DFT results

According to PBE0-D3(BJ)/SMD//B3LYP-D4, the aqueous cleavage of the Si-O bond of SiH-O at a corner of the cage Si4O6, whose other corners bear H (a cluster model of hydrogen silsesquioxane) by HF with H3O⁺ (3 further explicit waters, etchant at 1 mol/L, its parts already together, associative path) (remark: this method missed its lab check) has a Gibbs free energy barrier at 25 °C (largest rise from the reactants or any preceding minimum) of 45.4 kJ/mol and a per-bond log10 TST rate (rate in s⁻¹) for 1 M preassociated etchant at T = 25 °C of 4.8.
According to ωB97M-V/C-PCM//B3LYP-D4, the aqueous cleavage of the Si-O bond of SiH3-OSiH3 (a cluster model of hydrogen silsesquioxane) by water (helped by H3PO4) (3 further explicit waters, etchant at 1 mol/L, direct path with no adduct) (remark: this method missed its lab check) has a Gibbs free energy barrier at 25 °C (largest rise from the reactants or any preceding minimum) of 85.0 kJ/mol and a log10 of the pseudo-first-order Eyring rate constant per bond in s⁻¹ at 25 °C and 1 mol/L etchant of -2.1.
According to LC-ωPBE-D3(BJ)/SMD//B3LYP-D4, the aqueous cleavage of the Si-H bond of Si(SiH3)(PH2)(OH)-H (a cluster model of silicon with phosphorus) by HF2⁻ (3 further explicit waters, etchant at 1 mol/L, associative path) (remark: this method missed its lab check) has a Gibbs free energy barrier at 25 °C (largest rise from the reactants or any preceding minimum) of 65.1 kJ/mol and a log10 of the pseudo-first-order Eyring rate constant per bond in s⁻¹ at 25 °C and 1 mol/L etchant of 1.4.
At the ωB97M-V/C-PCM//B3LYP-D4 level, the aqueous oxidation of the Si-H bond of Si(SiH3)(CH3)(OH)-H (a cluster model of silicon with carbon) by H2O2 (3 further explicit waters, etchant at 1 mol/L, multistep oxidation) (remark: this method missed its lab check) shows a Gibbs free energy barrier at 25 °C (largest rise from the reactants or any preceding minimum) of 121.0 kJ/mol and a log10 of the pseudo-first-order Eyring rate constant per bond in s⁻¹ at 25 °C and 1 mol/L etchant of -8.4.
According to ωB97M-V/C-PCM//B3LYP-D4, the aqueous cleavage of the Si-O bond of Si(OH)2-O in the ring Si(OH)2O(Si(OH)2O)2 (a cluster model of strained SiO2) by water (helped by H3PO4) (3 further explicit waters, etchant at 1 mol/L, an alternative to the lowest path found, direct path with no adduct) (remark: this method missed its lab check) has a Gibbs free energy barrier at 25 °C (largest rise from the reactants or any preceding minimum) of 89.6 kJ/mol.
According to PBE0-D3(BJ)/SMD//B3LYP-D4, the H₃PO₄-assisted aqueous reaction Si(OSiH₃)₃-NHSiH₃ + H2O (Si–N cleavage, Si oxynitride cluster model) (3 further explicit waters, etchant at 1 mol/L, associative path) (remark: this method missed its lab check; ωB97M-V's Si-N barriers are far below those from measured etch rates) has a Gibbs free energy barrier at 25 °C (largest rise from the reactants or any preceding minimum) of 67.7 kJ/mol and a log10 of the pseudo-first-order Eyring rate constant per bond in s⁻¹ at 25 °C and 1 mol/L etchant of 0.9.
At the DLPNO-CCSD(T)/CBS//B3LYP-D4 plus ωB97M-V/SMD solvation level, the Si–O bond-breaking step in the wet etching of SiO₂ (modeled by the SiF₃-OSiH₃ cluster) by aqueous HO₂⁻ with retention of the etchant's O–O bond (3 further explicit waters, etchant at 1 mol/L, an alternative to the lowest path found, associative path) (remark: this method missed its lab check; rough, as a constrained structure stands in for a saddle) shows a Gibbs free energy barrier at 25 °C (largest rise from the reactants or any preceding minimum) of 76.7 kJ/mol.
At the PBE0-D3(BJ)/SMD//B3LYP-D4 level, the aqueous cleavage of the Y-O bond of YF2(H2O)-OY(OH)2(H2O) (a cluster model of Y2O3) by H2O2 (keeping its O-O bond) (3 further explicit waters, etchant at 1 mol/L, a path on which the metal first binds the new group) (remark: this method missed its lab check; the metal has fewer neighbors than in many solids, so may react far more easily than its film; the metal may hold too few waters; ωB97M-V's barriers on metals are below measured ones; forms with a further bridge, which can be much lower, were left out) shows a Gibbs free energy barrier at 25 °C (largest rise from the reactants or any preceding minimum) of 30.5 kJ/mol and a log10 of the pseudo-first-order Eyring rate constant per bond in s⁻¹ at 25 °C and 1 mol/L etchant of 7.4.